DFT results

Crystal	Symmetry	Case	Theory	Result
tetragonal AgCuZnSnTe4	I-4, No. 82	p-type conduction	HSE06 + SOC	peak relaxation-time-normalized power factor at 600 K with S at least 100 μV K⁻¹ in absolute value 14 ×10¹⁰ W/(m K² s); peak relaxation-time-normalized power factor at 900 K with S at least 100 μV K⁻¹ in absolute value 31 ×10¹⁰ W/(m K² s)
monoclinic SrYAuSe3	P2_1/m, No. 11	n-type carriers	HSE06 + SOC	max. power factor/τ (T = 300 K) 5.8 ×10¹⁰ W/(m K² s); max. power factor/τ (T = 600 K) 12 ×10¹⁰ W/(m K² s); max. power factor/τ (T = 900 K) 18 ×10¹⁰ W/(m K² s)